Relaxed structures from a DFT study of a Ge vacancy near the interface of HfO2 on Ge(001)

They can include metastable forms and reference structures, such as a clean host or a free molecule. Learned potentials proposed many of the starting structures, and made any amorphous part.

A periodic cell (Ge87H4Hf37O86, charge -3, net moment 1 μB), relaxed in r2SCAN:
214
Lattice="11.3521 0 0 0 11.3521 0 -0.0988 -0.4446 27.7928" pbc="T T T"
Ge 0.36 2.42 0.494
Ge 8.174 5.497 0.53
Ge 5.878 7.919 0.486
Ge 11.133 8.738 0.503
Ge 2.661 0.029 0.629
Ge 5.129 3.212 0.642
Ge 3.304 4.981 0.597
Ge 8.823 11.261 0.699
Ge 9.842 6.996 1.709
Ge 7.103 9.758 1.719
Ge 4.229 1.355 1.939
Ge 1.486 4.076 1.934
Ge 4.217 6.859 1.93
Ge 6.951 4.067 2.044
Ge 1.332 9.877 2.02
Ge 10.112 1.375 2.095
Ge 11.327 5.586 3.184
Ge 5.697 11.206 3.217
Ge 2.814 8.383 3.294
Ge 8.505 8.395 3.274
Ge 8.52 2.729 3.382
Ge 2.812 2.669 3.458
Ge 5.661 5.579 3.47
Ge 0.04 11.252 3.556
Ge 7.107 1.238 4.729
Ge 9.952 4.21 4.739
Ge 1.395 6.952 4.705
Ge 4.271 9.821 4.707
Ge 4.241 4.123 4.834
Ge 7.111 7.028 4.801
Ge 9.895 9.783 4.799
Ge 1.459 1.313 4.941
Ge 5.712 2.689 6.177
Ge 0.006 2.793 6.234
Ge 2.819 5.573 6.191
Ge 8.558 5.615 6.205
Ge 0.006 8.371 6.172
Ge 5.675 8.439 6.196
Ge 8.494 11.218 6.209
Ge 2.912 11.22 6.252
Ge 9.926 1.322 7.6
Ge 7.12 4.157 7.584
Ge 4.236 7.013 7.61
Ge 1.44 9.781 7.606
Ge 4.341 1.298 7.667
Ge 1.447 4.188 7.674
Ge 9.976 7.004 7.672
Ge 7.096 9.827 7.661
Ge 0.011 -0.121 8.992
Ge 8.544 2.764 9.029
Ge 5.689 5.586 9
Ge 5.709 -0.134 9.123
Ge 2.928 2.763 9.05
Ge 0.087 5.645 9.109
Ge 2.832 8.406 9.086
Ge 8.537 8.427 9.078
Ge 1.487 1.267 10.364
Ge 10.003 4.177 10.435
Ge 7.176 1.322 10.473
Ge 4.255 4.275 10.514
Ge 7.019 7.074 10.459
Ge 4.295 9.766 10.532
Ge 9.988 9.844 10.517
Ge 1.508 6.998 10.632
Ge 0.15 2.726 11.77
Ge 5.728 2.772 11.806
Ge 8.525 5.647 11.766
Ge 2.781 -0.18 11.879
Ge 8.627 -0.034 11.956
Ge 0.125 8.542 12.028
Ge 5.426 8.167 12.078
Ge 3.175 5.874 12.151
Ge 4.179 1.398 13.118
Ge 6.986 9.913 13.113
Ge 7.298 4.08 13.198
Ge 1.486 4.246 13.161
Ge 10.237 1.319 13.328
Ge 9.939 7.031 13.273
Ge 1.763 9.661 13.642
Ge 5.722 5.658 14.324
Ge 10.937 5.123 14.407
Ge 5.563 0.008 14.484
Ge 9.296 3.259 14.482
Ge 8.215 8.351 14.525
Ge 2.729 2.693 14.631
O 6.937 7.059 14.762
Ge 0.485 0.182 14.979
Ge 3.826 7.494 15.383
O 4.448 10.361 15.392
H 6.34 0.915 15.492
O 1.662 1.499 15.643
O 3.784 3.363 15.841
H -0.011 5.4 15.844
O 6.033 5.135 16.133
O 9.01 2.85 16.266
O 8.193 8.634 16.346
O 3.181 6.018 16.41
O 2.664 8.51 16.422
O 10.855 -0.049 16.483
O 5.089 8.123 16.703
O 8.57 5.827 16.838
Hf 6.715 7.005 16.877
O 11.279 8.154 17.065
O 7.976 0.32 17.181
Hf 7.617 4.011 17.283
Hf 4.016 9.941 17.305
O 4.267 0.726 17.465
Hf 4.085 4.476 17.532
O 2.025 10.676 17.543
O 5.814 3.072 17.568
Hf 1.717 7.08 17.557
Hf 6.246 1.127 17.95
Hf 2.345 1.315 17.886
Hf 9.783 1.541 17.929
O 2.207 3.372 17.934
O 0.184 5.761 17.859
Hf 9.833 6.959 18.104
Hf 8.092 9.861 18.12
Hf 0.16 9.972 18.118
O 6.035 10.254 18.187
O 5.501 5.928 18.421
O 7.667 7.608 18.585
O 0.43 1.251 18.663
O 8.065 2.34 18.72
O 9.704 -0.255 18.835
O 10.355 3.475 18.791
O 2.685 5.672 18.834
O 7.803 4.81 19.048
O 9.822 8.831 18.993
Hf 0.839 4.277 19.126
O 1.587 8.356 19.054
O 3.868 9.799 19.453
O 4.197 3.772 19.825
O 5.707 0.968 19.853
O 2.794 1.132 19.881
O 10.003 6.246 19.955
Hf 6.705 6.364 19.955
O 7.671 10.213 20.114
O 0.46 10.386 20.107
Hf 9 3.827 20.398
O 5.97 8.166 20.541
Hf 5.623 10.228 20.467
O 1.199 3.008 20.716
O 10.104 1.639 20.837
Hf 3.31 5.465 20.777
Hf 2.365 9.149 20.75
Hf 0.826 0.986 20.891
Hf 4.387 2.092 20.884
O 1.162 5.52 20.866
Hf 9.555 10.241 20.878
O 7.841 5.366 21.344
O 3.299 7.386 21.291
O 5.289 5.764 21.48
O 10.389 4.402 21.767
Hf 10.784 6.654 21.792
O 9.4 8.472 21.849
O 8.016 2.957 22.036
O 0.772 8.271 22.002
O 4.152 9.587 21.97
O 1.923 10.843 22.047
O 5.368 0.337 22.243
O 10.779 -0.317 22.376
O 8.304 0.038 22.404
O 3.14 1.759 22.441
Hf 5.11 7.762 22.382
O 5.255 3.137 22.534
Hf 0.872 3.996 22.512
O 2.924 4.435 22.479
Hf 9.457 1.65 22.75
Hf 6.725 4.488 22.749
O 6.684 9.175 22.843
O 0.307 1.992 23.05
Hf 3.581 -0.117 23.298
O 6.701 6.682 23.345
O 9.478 6.424 23.373
Hf 0.59 9.721 23.408
O 0.64 5.819 23.46
Hf 8.334 8.174 23.67
Hf 6.72 -0.267 23.753
Hf 3.668 3.235 23.924
O 2.486 9.672 24.164
O 4.545 7.476 24.313
O 9.613 3.4 24.416
O 10.331 8.923 24.431
O 1.638 3.659 24.559
O 9.796 0.951 24.735
O 7.206 1.511 24.706
O 7.327 4.605 24.675
O 4.938 10.505 24.671
O 2.847 1.373 24.832
O 4.767 4.7 24.776
O 8.045 9.925 24.894
Hf 0.833 1.653 25.026
O 0.451 -0.361 25.135
Hf 9.279 5.376 25.054
Hf 6.015 6.267 25.259
Hf 1.365 5.701 25.387
O 8.055 7.026 25.463
Hf 3.61 8.813 25.582
Hf 9.832 10.477 25.623
O 2.141 7.473 25.749
Hf 8.64 2.288 25.791
O 10.936 5.711 26.129
O 11.013 2.323 26.649
O 5.208 7.778 26.643
O 2.527 4.826 26.826
O 8.624 4.092 26.936
O 8.634 0.468 27.011
H 5.525 2.372 27.029
H 0.389 7.933 27
O 3.296 9.939 27.212
O 1.482 0.81 27.634
O 6.692 6.012 27.589
O 9.929 9.662 27.613

A periodic cell (Ge87H4Hf37O86, charge -4), relaxed in r2SCAN:
214
Lattice="11.3521 0 0 0 11.3521 0 -0.0988 -0.4446 27.7928" pbc="T T T"
Ge 7.818 5.622 0.295
Ge 0.383 2.507 0.507
Ge 6.224 7.893 0.477
Ge 11.059 8.767 0.531
Ge 2.657 0.088 0.615
Ge 3.388 5.09 0.574
Ge 8.762 0 0.736
Ge 5.132 3.274 0.669
Ge 9.686 6.989 1.596
Ge 6.968 9.924 1.732
Ge 4.324 7.039 1.831
Ge 1.502 4.218 1.889
Ge 4.191 1.438 1.951
Ge 6.953 4.173 2.028
Ge 1.31 9.931 1.984
Ge 10.113 1.455 2.08
Ge 11.293 5.701 3.12
Ge 2.821 8.44 3.24
Ge 8.45 8.492 3.189
Ge 5.673 0.016 3.263
Ge 2.766 2.764 3.43
Ge 8.525 2.833 3.358
Ge 5.621 5.664 3.432
Ge 0.022 -0.046 3.527
Ge 7.096 1.37 4.743
Ge 9.962 4.301 4.708
Ge 1.381 7.032 4.665
Ge 7.096 7.108 4.745
Ge 9.86 9.829 4.75
Ge 4.252 9.901 4.681
Ge 4.222 4.201 4.8
Ge 1.428 1.38 4.91
Ge -0.007 8.445 6.139
Ge 2.88 -0.076 6.222
Ge 8.478 -0.067 6.172
Ge 5.687 2.796 6.178
Ge 11.324 2.85 6.208
Ge 2.794 5.637 6.151
Ge 8.531 5.692 6.163
Ge 5.664 8.502 6.157
Ge 4.315 1.358 7.627
Ge 9.9 1.373 7.581
Ge 1.434 4.238 7.626
Ge 7.104 4.24 7.581
Ge 4.22 7.069 7.56
Ge 9.953 7.068 7.629
Ge 1.415 9.847 7.599
Ge 7.085 9.883 7.626
Ge -0.018 -0.059 8.986
Ge 2.86 2.774 9.016
Ge 8.506 2.81 9.011
Ge 0.052 5.675 9.043
Ge 5.652 5.662 8.986
Ge 5.68 -0.087 9.072
Ge 2.837 8.437 9.051
Ge 8.557 8.519 9.062
Ge 1.499 1.263 10.386
Ge 7.121 1.355 10.442
Ge 4.276 4.23 10.449
Ge 10 4.209 10.396
Ge 7.075 7.076 10.412
Ge 4.164 9.93 10.502
Ge 10.036 9.857 10.542
Ge 1.355 7.139 10.55
Ge 0.071 2.69 11.738
Ge 8.568 5.675 11.764
Ge 8.651 0.051 11.89
Ge 5.651 2.723 11.85
Ge 2.754 5.585 11.875
Ge 5.699 8.545 11.865
Ge 2.498 11.011 12.012
Ge 0.311 8.774 12.161
Ge 4.05 1.293 13.074
Ge 7.422 3.942 13.09
Ge 4.348 6.916 13.209
Ge 10.043 7.085 13.193
Ge 1.364 4.106 13.269
Ge 7.13 10.042 13.254
Ge 10.327 1.189 13.376
Ge 6.125 5.544 14.254
Ge 10.856 5.128 14.43
Ge 5.507 0.029 14.505
Ge 9.346 3.149 14.486
Ge 8.347 8.356 14.556
Ge 2.728 2.605 14.695
O 6.998 7.109 14.739
Ge 0.646 -0.075 15.181
O 4.468 10.303 15.41
H 6.242 0.968 15.521
Ge 3.78 7.501 15.518
O 1.663 1.532 15.769
O 3.777 3.405 15.835
H 11.291 5.407 15.858
O 6.05 5.151 16.035
O 8.977 2.84 16.279
O 3.168 6.03 16.378
O 2.602 8.528 16.358
O 8.207 8.629 16.372
O 10.787 -0.009 16.621
O 5.064 8.073 16.658
O 8.548 5.825 16.825
Hf 6.76 6.995 16.873
O 11.265 8.153 17.109
O 7.96 0.297 17.201
Hf 7.621 3.994 17.332
Hf 3.994 9.979 17.345
O 4.233 0.717 17.473
O 5.804 3.071 17.547
Hf 4.072 4.434 17.554
Hf 1.666 7.093 17.591
O 2 10.659 17.568
Hf 2.289 1.31 17.926
Hf 9.781 1.502 17.945
O 0.171 5.753 17.884
Hf 6.238 1.114 17.952
O 2.19 3.37 17.958
Hf 9.814 6.961 18.14
Hf 8.075 9.858 18.172
Hf 0.109 10.002 18.202
O 6.007 10.23 18.166
O 5.592 5.852 18.356
O 7.655 7.598 18.596
O 0.409 1.211 18.722
O 8.021 2.329 18.719
O 10.343 3.435 18.813
O 2.713 5.688 18.811
O 9.64 -0.228 18.952
O 9.796 8.85 18.979
O 7.913 4.826 19.065
O 1.585 8.352 19.081
Hf 0.804 4.253 19.156
O 3.855 9.766 19.472
O 5.693 0.923 19.845
O 4.188 3.738 19.771
O 2.766 1.086 19.905
Hf 6.716 6.32 19.98
O 10.023 6.346 19.991
O 7.632 10.162 20.15
O 0.427 10.372 20.175
Hf 8.983 3.751 20.466
O 5.947 8.11 20.543
Hf 5.605 10.179 20.517
O 1.179 2.982 20.729
Hf 3.297 5.438 20.768
O 1.158 5.503 20.85
Hf 2.357 9.11 20.813
O 10.098 1.641 20.911
Hf 4.369 2.051 20.86
Hf 0.824 0.967 20.983
Hf 9.521 10.252 20.969
O 3.282 7.342 21.321
O 7.81 5.29 21.364
O 5.271 5.724 21.456
O 10.387 4.414 21.75
Hf 10.792 6.665 21.836
O 9.39 8.465 21.896
O 0.78 8.26 22.05
O 4.142 9.53 21.998
O 8.011 2.905 22.081
O 1.923 10.792 22.1
O 5.367 0.271 22.244
O 8.317 -0.005 22.41
O 3.124 1.692 22.421
O 2.906 4.347 22.416
Hf 5.115 7.704 22.427
O 10.787 -0.34 22.451
O 5.252 3.028 22.458
Hf 0.856 3.978 22.534
Hf 9.449 1.625 22.831
Hf 6.665 4.431 22.791
O 6.677 9.145 22.848
O 0.326 1.963 23.062
Hf 3.585 -0.166 23.344
O 6.733 6.658 23.328
O 9.513 6.42 23.417
O 0.694 5.81 23.459
Hf 0.609 9.697 23.497
Hf 8.314 8.12 23.714
Hf 6.73 -0.296 23.769
Hf 3.656 3.162 23.869
O 2.521 9.626 24.229
O 4.512 7.418 24.326
O 9.717 3.379 24.425
O 1.664 3.63 24.549
O 4.875 4.639 24.46
O 10.336 8.905 24.488
O 7.307 1.495 24.625
O 7.43 4.518 24.622
O 4.971 10.49 24.699
O 9.854 0.949 24.791
O 2.849 1.326 24.819
O 8.043 9.897 24.911
Hf 0.82 1.631 25.073
Hf 9.324 5.338 25.101
O 0.465 -0.39 25.198
Hf 6.004 6.165 25.291
Hf 1.436 5.702 25.397
O 8.045 6.945 25.516
Hf 3.689 8.775 25.664
Hf 9.817 10.47 25.672
Hf 8.662 2.332 25.814
O 2.198 7.46 25.843
O 11.017 5.693 26.132
O 11.007 2.362 26.659
O 2.685 4.791 26.735
O 5.372 7.775 26.65
O 8.693 4.124 26.935
O 8.598 0.523 27.009
H 0.303 8.016 27.003
H 5.493 2.377 27.062
O 6.217 5.226 27.074
O 3.306 10.001 27.199
O 1.501 0.9 27.605
O 9.864 9.725 27.657

A periodic cell (Ge87H4Hf37O86, charge -4), relaxed in r2SCAN:
214
Lattice="11.3521 0 0 0 11.3521 0 -0.0988 -0.4446 27.7928" pbc="T T T"
Ge 0.354 2.419 0.499
Ge 8.159 5.495 0.516
Ge 5.876 7.906 0.481
Ge 11.106 8.727 0.49
Ge 2.642 0.027 0.616
Ge 5.095 3.198 0.624
Ge 3.294 4.965 0.613
Ge 8.81 11.26 0.702
Ge 9.815 6.989 1.695
Ge 7.078 9.755 1.708
Ge 4.2 1.347 1.934
Ge 1.463 4.07 1.943
Ge 4.203 6.85 1.92
Ge 6.92 4.054 2.016
Ge 1.304 9.866 1.994
Ge 10.102 1.368 2.097
Ge 11.284 5.572 3.175
Ge 5.66 11.189 3.206
Ge 2.775 8.364 3.268
Ge 8.473 8.381 3.259
Ge 8.482 2.713 3.359
Ge 2.773 2.644 3.456
Ge 5.63 5.557 3.453
Ge 0.012 11.222 3.541
Ge 7.071 1.22 4.715
Ge 9.903 4.192 4.72
Ge 1.352 6.937 4.689
Ge 4.226 9.797 4.679
Ge 4.2 4.102 4.819
Ge 7.07 7.013 4.779
Ge 9.856 9.764 4.786
Ge 1.412 1.284 4.93
Ge 5.661 2.66 6.162
Ge 11.29 2.76 6.21
Ge 2.758 5.537 6.173
Ge 8.498 5.59 6.18
Ge 11.309 8.344 6.157
Ge 5.625 8.417 6.169
Ge 2.859 11.175 6.225
Ge 8.447 11.195 6.199
Ge 4.276 1.26 7.633
Ge 9.865 1.299 7.599
Ge 1.374 4.148 7.648
Ge 7.065 4.13 7.567
Ge 4.176 6.984 7.571
Ge 9.906 6.974 7.644
Ge 1.376 9.759 7.591
Ge 7.037 9.803 7.638
Ge 11.305 -0.143 8.984
Ge 2.824 2.685 9.01
Ge 8.465 2.735 9.029
Ge 5.615 5.551 8.968
Ge 2.765 8.353 9.046
Ge 8.5 8.43 9.047
Ge -0.008 5.594 9.072
Ge 5.646 11.193 9.092
Ge 1.46 1.186 10.398
Ge 4.215 4.147 10.428
Ge 9.925 4.141 10.445
Ge 7.005 7.007 10.389
Ge 7.07 1.311 10.474
Ge 4.136 9.814 10.469
Ge 10.001 9.766 10.518
Ge 1.324 7.027 10.567
Ge 0.042 2.629 11.759
Ge 8.471 5.634 11.793
Ge 5.485 8.304 11.848
Ge 8.594 -0.073 11.851
Ge 5.592 2.689 11.872
Ge 2.825 5.586 11.856
Ge 2.518 10.937 11.978
Ge 0.29 8.705 12.172
Ge 4.028 1.192 13.136
Ge 6.971 9.898 13.051
Ge 1.35 4.123 13.197
Ge 7.203 4.065 13.195
Ge 9.927 7.068 13.243
Ge 10.153 1.221 13.367
Ge 3.883 7.143 13.473
Ge 5.699 5.639 14.28
Ge 5.87 0.247 14.394
H 6.947 1.365 14.447
Ge 10.819 5.096 14.398
Ge 9.205 3.211 14.492
Ge 8.09 8.319 14.5
Ge 2.693 2.618 14.636
O 6.677 7.169 14.722
Ge 1.839 9.254 14.781
Ge 0.481 0.177 15.121
O 3.391 9.905 15.375
O 1.581 1.606 15.745
O 3.773 3.29 15.82
H 11.265 5.328 15.833
O 5.706 -0.136 16.106
O 5.812 5.249 16.075
O 7.78 8.799 16.236
O 8.922 2.915 16.308
O 3.101 5.907 16.388
O 1.103 8.537 16.393
O 10.821 0.084 16.637
O 8.398 5.912 16.61
Hf 6.413 7.183 16.837
O 4.786 8.199 17.103
Hf 4.193 10.141 17.216
O 8.124 0.371 17.317
Hf 7.591 4.129 17.27
Hf 4.053 4.496 17.423
O 5.879 3.085 17.463
Hf 1.887 7.014 17.466
O 2.127 10.728 17.565
O 4.216 0.917 17.691
Hf 6.263 1.128 17.863
Hf 2.319 1.375 17.915
O 0.209 5.96 17.853
O 10.047 8.641 17.882
O 2.166 3.424 17.96
Hf 9.8 1.465 18.067
Hf 9.614 6.695 18.126
Hf 8.182 9.821 18.075
Hf 0.327 9.986 18.127
O 6.133 10.288 18.325
O 5.683 5.781 18.408
O 7.658 7.669 18.521
O 0.441 1.155 18.781
O 8.09 2.479 18.805
O 10.46 3.476 18.807
O 8.274 5.078 18.916
O 2.765 5.683 18.877
O 1.635 8.37 18.97
O 9.792 10.898 18.963
Hf 0.868 4.358 19.168
O 3.913 9.875 19.437
O 5.802 0.995 19.849
O 4.241 3.758 19.872
Hf 6.773 6.401 19.924
O 2.789 1.154 19.951
O 10.036 6.617 20.052
O 7.761 10.09 20.138
O 0.563 10.323 20.14
Hf 8.991 3.733 20.376
Hf 5.697 10.252 20.421
O 6.016 8.152 20.526
O 1.215 3.041 20.71
Hf 2.433 9.179 20.681
O 10.068 1.556 20.823
Hf 3.378 5.46 20.797
Hf 0.909 0.985 20.913
Hf 4.434 2.071 20.868
O 1.18 5.573 20.897
Hf 9.505 10.488 21.042
O 7.797 5.238 21.227
O 3.353 7.403 21.255
O 5.332 5.785 21.467
O 10.404 4.358 21.685
Hf 10.874 6.766 21.828
O 9.502 8.652 21.924
O 4.2 9.61 21.962
O 8.038 2.953 22.091
O 0.876 8.288 22.056
O 1.98 10.85 22.059
O 5.417 0.37 22.268
O 8.332 0.145 22.445
Hf 5.142 7.792 22.36
O 10.869 -0.22 22.464
O 3.177 1.775 22.463
O 5.271 3.148 22.544
Hf 0.891 4.032 22.509
O 2.934 4.468 22.507
Hf 6.726 4.49 22.743
Hf 9.542 1.765 22.821
O 6.729 9.215 22.84
O 0.346 2.054 23.071
Hf 3.626 -0.104 23.287
O 9.468 6.452 23.308
O 6.747 6.705 23.308
Hf 0.643 9.75 23.423
O 0.607 5.814 23.498
Hf 8.368 8.22 23.657
Hf 6.73 -0.23 23.788
Hf 3.692 3.252 23.931
O 2.52 9.718 24.198
O 4.59 7.506 24.297
O 9.625 3.408 24.406
O 10.392 8.935 24.474
O 1.666 3.685 24.575
O 9.792 0.97 24.744
O 7.362 4.638 24.658
O 4.976 10.521 24.687
O 7.183 1.537 24.779
O 4.808 4.727 24.76
O 2.89 1.406 24.86
O 8.088 9.956 24.888
Hf 9.305 5.405 25.008
Hf 0.892 1.679 25.063
O 0.479 -0.32 25.16
Hf 6.053 6.295 25.237
Hf 1.37 5.701 25.413
O 8.094 7.05 25.445
Hf 3.635 8.817 25.586
Hf 9.87 10.493 25.636
O 2.172 7.469 25.735
Hf 8.65 2.296 25.824
O 10.931 5.717 26.137
O 5.227 7.789 26.635
O 11.022 2.347 26.651
O 2.518 4.825 26.842
O 8.631 4.1 26.925
O 8.65 0.487 27.021
H 5.467 2.357 27.005
H 0.345 7.926 26.978
O 3.303 9.937 27.213
O 1.486 0.83 27.608
O 6.692 6.012 27.553
O 9.909 9.662 27.609

A periodic cell (Ge87H4Hf37O86, charge -2), relaxed in r2SCAN:
214
Lattice="11.3521 0 0 0 11.3521 0 -0.0988 -0.4446 27.7928" pbc="T T T"
Ge 11.047 8.784 0.447
Ge 0.321 2.475 0.466
Ge 8.147 5.52 0.51
Ge 5.853 7.942 0.5
Ge 2.634 0.082 0.584
Ge 5.058 3.23 0.641
Ge 3.264 5.003 0.665
Ge 8.751 11.318 0.654
Ge 9.78 7.035 1.688
Ge 7.045 9.799 1.711
Ge 4.161 1.385 1.95
Ge 4.172 6.891 1.937
Ge 1.261 9.917 1.945
Ge 1.418 4.099 1.958
Ge 6.889 4.094 2.011
Ge 10.054 1.404 2.058
Ge 11.235 5.609 3.175
Ge 2.727 8.414 3.245
Ge 5.614 11.218 3.215
Ge 8.443 2.748 3.344
Ge 8.432 8.418 3.26
Ge 2.72 2.668 3.468
Ge 5.594 5.587 3.46
Ge 11.312 11.257 3.509
Ge 7.027 1.26 4.707
Ge 9.848 4.223 4.716
Ge 1.303 6.981 4.676
Ge 4.166 9.828 4.681
Ge 4.155 4.135 4.819
Ge 7.02 7.047 4.779
Ge 9.812 9.805 4.779
Ge 1.347 1.306 4.926
Ge 5.607 2.69 6.162
Ge 11.231 2.785 6.205
Ge 2.7 5.568 6.16
Ge 8.438 5.62 6.176
Ge 5.566 8.444 6.169
Ge 11.255 8.381 6.155
Ge 2.792 11.202 6.223
Ge 8.396 11.23 6.19
Ge 4.203 1.293 7.622
Ge 9.814 1.321 7.603
Ge 1.31 4.177 7.637
Ge 7.013 4.157 7.572
Ge 4.108 7.009 7.57
Ge 9.836 7.009 7.631
Ge 1.318 9.787 7.605
Ge 6.972 9.844 7.625
Ge 11.249 -0.116 9.006
Ge 2.735 2.695 9.007
Ge 8.414 2.758 9.03
Ge 5.536 5.571 8.964
Ge 11.259 5.612 9.047
Ge 8.437 8.473 9.039
Ge 5.568 -0.126 9.072
Ge 2.707 8.38 9.059
Ge 1.387 1.207 10.443
Ge 7.001 1.327 10.444
Ge 4.141 4.141 10.419
Ge 6.932 7.034 10.362
Ge 9.879 4.158 10.453
Ge 1.221 7.052 10.544
Ge 9.911 9.814 10.538
Ge 4.049 9.874 10.475
Ge 8.38 5.647 11.74
Ge -0.026 2.644 11.818
Ge 5.529 2.692 11.848
Ge 2.639 5.517 11.809
Ge 5.492 8.43 11.819
Ge 8.523 -0.001 11.857
Ge 2.442 10.953 12.036
Ge 0.111 8.635 12.161
Ge 3.994 1.232 13.13
Ge 7.116 4.076 13.119
Ge 6.949 9.97 13.099
Ge 3.99 6.949 13.221
Ge 9.795 7.031 13.23
Ge 1.263 4.138 13.313
Ge 10.025 1.266 13.413
Ge 5.726 5.622 14.338
Ge 9.04 3.256 14.435
Ge 10.685 5.11 14.439
O 2.941 7.751 14.392
Ge 5.498 -0.056 14.529
Ge 8.031 8.323 14.496
Ge 1.632 9.012 14.557
Ge 2.654 2.587 14.692
O 6.583 7.208 14.781
Ge 0.385 0.109 15.099
H 6.384 0.814 15.494
O 4.591 10.151 15.494
O 1.501 1.533 15.701
H 11.081 5.396 15.883
O 3.646 2.845 16.14
O 5.832 5.202 16.105
O 8.641 3.031 16.177
O 7.782 8.812 16.228
O 3.158 5.564 16.341
O 1.228 8.459 16.313
O 8.352 5.994 16.648
O 10.903 -0.106 16.703
Hf 6.439 7.177 16.9
O 4.553 7.927 17.241
Hf 7.53 4.193 17.331
Hf 2.24 6.979 17.348
O 2.312 10.705 17.401
O 8.314 0.381 17.485
O 4.499 0.734 17.529
Hf 4.286 9.964 17.467
O 5.866 3.048 17.571
Hf 4.12 4.351 17.565
Hf 2.582 1.393 17.652
O 0.413 5.987 17.835
O 10.167 8.546 17.813
Hf 6.459 1.144 18.012
Hf 0.522 9.869 18.043
O 6.258 10.271 18.045
O 2.265 3.374 18.118
Hf 9.785 6.618 18.115
Hf 8.35 9.754 18.054
Hf 9.957 1.366 18.417
O 5.869 5.713 18.43
O 7.74 7.694 18.543
O 0.668 1.172 18.674
O 8.105 2.542 18.82
O 10.543 3.485 18.832
O 8.401 5.119 18.929
O 2.922 5.676 18.887
O 1.936 8.336 18.872
O 10.016 10.697 19.072
Hf 0.938 4.389 19.174
O 4.108 9.93 19.589
O 3.032 1.18 19.794
O 5.934 0.932 19.909
O 4.377 3.747 19.897
Hf 6.912 6.424 19.958
O 7.784 10.115 20.041
O 0.994 10.334 19.96
O 10.204 6.53 20.073
Hf 9.027 3.738 20.358
O 6.061 8.141 20.528
O 9.967 1.497 20.569
Hf 5.828 10.24 20.645
Hf 1.226 0.945 20.703
O 1.306 3.001 20.73
Hf 2.559 9.14 20.7
Hf 3.478 5.421 20.826
Hf 4.56 2.061 20.911
O 1.212 5.525 20.931
Hf 9.441 10.534 21.1
O 7.953 5.297 21.272
O 3.424 7.343 21.311
O 5.443 5.757 21.468
O 10.429 3.919 21.819
Hf 11.002 6.837 21.868
O 9.549 8.676 21.902
O 8.023 2.936 22.036
O 2.098 10.855 22.033
O 0.94 8.372 22.058
O 4.249 9.56 22.067
O 10.974 -0.093 22.289
O 5.457 0.367 22.279
O 8.331 0.232 22.412
O 3.219 1.778 22.423
Hf 5.204 7.758 22.385
Hf 0.995 3.963 22.547
O 3.033 4.455 22.526
O 5.354 3.164 22.576
Hf 6.826 4.497 22.733
O 6.794 9.29 22.709
Hf 9.701 1.901 22.751
Hf 3.674 -0.079 23.327
O 0.401 2.092 23.313
O 9.558 6.488 23.312
O 6.819 6.746 23.325
Hf 0.665 9.9 23.392
O 0.653 5.772 23.463
Hf 8.402 8.233 23.639
Hf 6.793 -0.165 23.838
Hf 3.827 3.276 23.972
O 4.646 7.523 24.312
O 2.489 9.848 24.276
O 9.544 3.426 24.376
O 10.398 9.067 24.402
O 9.471 0.969 24.61
O 1.825 3.723 24.626
O 7.366 4.648 24.673
O 5.036 10.483 24.674
O 3.092 1.436 24.886
O 6.887 1.616 24.854
O 4.822 4.769 24.853
O 8.041 9.919 24.894
Hf 9.346 5.422 25.017
O 0.388 -0.148 25.09
Hf 1.107 1.751 25.21
Hf 6.09 6.327 25.277
Hf 1.434 5.732 25.411
O 8.148 7.059 25.445
Hf 3.674 8.862 25.58
Hf 9.819 10.6 25.592
Hf 8.464 2.359 25.732
O 2.211 7.51 25.681
O 10.978 5.737 26.105
O 11.042 2.399 26.604
O 5.231 7.829 26.648
O 8.625 4.13 26.916
O 2.479 4.905 26.91
H 0.261 7.963 26.927
O 8.59 0.556 26.976
H 5.408 2.385 27.018
O 3.312 9.982 27.202
O 1.521 0.928 27.538
O 6.683 6.056 27.556
O 9.867 9.736 27.565
